monoclinic Ba2ZnSn2 [C2/m] was studied in r2SCAN, where its interband ε2 (3 eV) equals 15 and its interband ε2 (5 eV) equals 5.3.
hexagonal Ti2GeN [P63/mmc] was studied in r2SCAN, where its interband ε2 (0.5 eV) equals 38, its interband ε2 (0.75 eV) equals 46, its interband ε2 (1 eV) equals 43, its interband ε2 (1.25 eV) equals 22, its interband ε2 (1.5 eV) equals 17 and its interband ε2 (2 eV) equals 20.
Within r2SCAN, monoclinic TiNi6Zn5 [P2/m] is found to have an interband ε2 (3 eV) of 13 and an interband ε2 (5 eV) of 7.4.
Within r2SCAN, rhombohedral Ca3LaPt8 [R3m] is found to have an interband ε2 (3 eV) of 12 and an interband ε2 (5 eV) of 6.3.
monoclinic HfTiSi2 [P21/m] was studied in r2SCAN, where its interband ε2 (0.5 eV) equals 69, its interband ε2 (0.75 eV) equals 47, its interband ε2 (1 eV) equals 40, its interband ε2 (1.25 eV) equals 32, its interband ε2 (1.5 eV) equals 25 and its interband ε2 (2 eV) equals 17.
Within r2SCAN, hexagonal Zr10In3Bi3 [P-62m] is found to have an interband ε2 (0.5 eV) of 44, an interband ε2 (0.75 eV) of 32, an interband ε2 (1 eV) of 25, an interband ε2 (1.25 eV) of 27, an interband ε2 (1.5 eV) of 23 and an interband ε2 (2 eV) of 21.
Within r2SCAN, orthorhombic ZrAlSb2 [Amm2] is found to have an interband ε2 (3 eV) of 21 and an interband ε2 (5 eV) of 12.
tetragonal TiTaPt2 [P4/mmm] was studied in r2SCAN, where its interband ε2 (0.5 eV) equals 16, its interband ε2 (0.75 eV) equals 16, its interband ε2 (1 eV) equals 24, its interband ε2 (1.25 eV) equals 32, its interband ε2 (1.5 eV) equals 36 and its interband ε2 (2 eV) equals 27.